First-principles data

With r²SCAN, we obtain for tetragonal GaInSc$_4$Y$_2$C$_2$ (space group No. 139) an energy of mixing from YSc2InC and YSc2GaC in the P4/mmm structure of 3.416 meV/atom, a Poisson's ratio (Hill average) of 0.172, a longitudinal speed of sound in a polycrystal of 6.597 km/s, a transverse speed of sound in a polycrystal of 4.151 km/s and an elastic Debye temperature of 501.2 K.